DFT results

Compound  Symmetry  Functional  Remark  Result
NaBaSbSe3  P21/c  HSE06  -  calculated lowest direct bandgap 2.21 eV; calculated SOC-corrected band gap 2.17 eV; calculated minimum direct band gap with spin-orbit coupling 2.17 eV
Li5TlO4  P42/nmc  r2SCAN  -  Vzz at the Tl nucleus 29.3 ×10²¹ V/m²; Tl quadrupolar asymmetry parameter ηQ 0.63
LaAlTe2  Pm  r2SCAN+rVV10  -  shear modulus G 34.5 GPa; elastic modulus (E) 85.0 GPa; lateral contraction ratio ν 0.23; calculated density 5.97 g/cm³; bulk modulus (K) 52.5 GPa; elastic anisotropy (universal index) 0.40
EuBi2O4Cl  P4/mmm  r2SCAN  -  shear modulus G 37.5 GPa; elastic modulus (E) 96.3 GPa; lateral contraction ratio ν 0.28; calculated density 8.13 g/cm³; bulk modulus (K) 67.3 GPa; elastic anisotropy (universal index) 2.0
Ca6Au3Ge5  Cm  r2SCAN  -  formation energy from the elements -0.8 eV per atom
C7H11N3O3  P-1  r2SCAN+SOC  -  spin splitting ΔEVB 0.00 meV; linear-in-k valence-band spin-splitting parameter 0.00 eV Å; spin splitting of the conduction band 0.00 meV; spin-splitting parameter α of the conduction band 0.00 eV Å
Y6Ge2SbS3  C2/m  r2SCAN  -  4d-projected local density of states at the Fermi level per eV per yttrium atom 0.28; 4s-projected local density of states at the Fermi level per eV per germanium atom 0.001; 4p-projected local density of states at the Fermi level per eV per germanium atom 0.099; 5s-projected local density of states at the Fermi level per eV per antimony atom 0.001; 5p-projected local density of states at the Fermi level per eV per antimony atom 0.081; 3p-projected local density of states at the Fermi level per eV per sulfur atom 0.037
Ag3InSn2  Cmcm  r2SCAN  -  DOS at EF 0.26 per eV per atom
ZrCo2Sn2  Pmmn  r2SCAN  -  4d-projected local density of states at the Fermi level per eV per zirconium atom 0.34; 3d-projected local density of states at the Fermi level per eV per cobalt atom 0.38; 5s-projected local density of states at the Fermi level per eV per tin atom 0.025; 5p-projected local density of states at the Fermi level per eV per tin atom 0.18
LiSH·H2O  C2/m  HSE06  -  calculated bandgap energy 5.5 eV
GaHfMoO6  P42nm  r2SCAN+U  -  magnetic moment 0.0 μB per atom
Ca2MgGa7  P-4m2  r2SCAN  -  Vzz at the Ca nucleus 0.96 ×10²¹ V/m²; Ca quadrupolar asymmetry parameter ηQ 0.96; magnitude of CQ(Ca) 0.944 MHz; highest Ca NQR frequency 0.182 MHz; Vzz at the Mg nucleus -1.34 ×10²¹ V/m²; Mg quadrupolar asymmetry parameter ηQ 0.00
TaNi4Au  F-43m  r2SCAN  -  calculated SOC-corrected band gap 0.00 eV
Ba2RhPd3Sn4  P-4m2  r2SCAN  -  N(EF) including spin-orbit coupling 0.57 per eV per atom
CsAg2I2Cl  Cmcm  r2SCAN+rVV10  -  Ag–Cl nearest-neighbor distance 2.73 Å; Ag–I nearest-neighbor distance 2.78 Å; Cs–Cl nearest-neighbor distance 3.79 Å
TiTaFeIr  F-43m  r2SCAN  -  magnetic moment on the titanium atom -0.20 μ_B; magnetic moment on the tantalum atom -0.13 μ_B; magnetic moment on the iron atom 2.08 μ_B; magnetic moment on the iridium atom 0.19 μ_B
Ba2CuTaS5  Cmc21  r2SCAN  -  Vzz at the Cu nucleus -4.15 ×10²¹ V/m²; Cu quadrupolar asymmetry parameter ηQ 0.61; magnitude of CQ(Cu) 22.1 MHz; highest Cu NQR frequency 11.7 MHz; Vzz at the Ta nucleus -37.9 ×10²¹ V/m²; Ta quadrupolar asymmetry parameter ηQ 0.13
NbFeRh6  P4/mmm  r2SCAN  -  slope of ln(magnetic moment) vs. ln(volume) 0.61; bulk modulus (K) 258 GPa
Li2Tl2USe4  C2/m  r2SCAN+rVV10  -  Vzz at the Li nucleus 0.034 ×10²¹ V/m²; Li quadrupolar asymmetry parameter ηQ 0.66; magnitude of CQ(Li) 0.033 MHz; highest Li NQR frequency 0.018 MHz; Vzz at the Tl nucleus 5.21 ×10²¹ V/m²; Tl quadrupolar asymmetry parameter ηQ 0.94
RbCoOSe  P21  r2SCAN+rVV10  -  mean atomic volume 24 A^3/atom
C16H12CoN2O6  P21/c  r2SCAN+rVV10 shifted to the HSE06 gap  -  static refractive index n(0) 1.74; optical dielectric constant 3.04; n at 589 nm 1.78; birefringence in the long-wavelength limit 0.470; refractive-index anisotropy at 589 nm 0.516; Abbe coefficient 28
Au3Sn  I4/mmm  r2SCAN  elastically unstable  calculated density 15.5 g/cm³
KH2PO4  P-1  r2SCAN  -  electron effective mass along a direction 7° from [01−1] 0.51 m_e; electron effective mass along a direction 8° from [011] 0.53 m_e; effective mass of electrons at an angle of 3° to the crystallographic a axis 0.54 m_e
LiBaGaAs2  C2/m  r2SCAN  -  average Li Bader charge 0.86 e; average Ba Bader charge 1.36 e; average Ga Bader charge 0.60 e; average As Bader charge -1.41 e
Fe11Ti5O24  P1  r2SCAN+U  -  distance to the convex hull 18 meV atom⁻¹; calculated density 4.93 g/cm³
Ag6SnSb  Pmm2  r2SCAN  -  ε1 at 633 nm -6.1; Im(ε) at 633 nm 31
LiLaNp2O8  Cmmm  r2SCAN+U  -  average Li Bader charge 0.93 e; average La Bader charge 2.23 e; average Np Bader charge 2.83 e; average O Bader charge -1.10 e
TlGaUBr6  P-31c  r2SCAN+U  -  mn* parallel to the (001) plane 33 m_e; electron mass parallel to the c-axis 19 m_e
LaMg4Zn  P-62m  r2SCAN  metallic, and in good metals electrons carry most of the heat  K/G 1.72; compressional wave velocity 4.73 km s⁻¹; shear wave velocity 2.71 km s⁻¹; average elastic wave velocity vm 3.01 km s⁻¹; θ_Debye 311 K; κL,min 0.68 W m⁻¹ K⁻¹
CaMg14Hf  P-6m2  r2SCAN  -  interband ε2 at 3 eV 5.6; interband ε2 at 5 eV 1.9
Li2PdRhF8  Cmmm  r2SCAN  -  E_VBM − E_VBM(opposite spin) 0.02 eV; energy separation between the spin-up and spin-down conduction band minima 0.42 eV
CuFe2(P2O7)2  P21/c  r2SCAN+U  -  average Cu Bader charge 1.27 e; average Fe Bader charge 2.09 e; average P Bader charge 3.90 e; average O Bader charge -1.50 e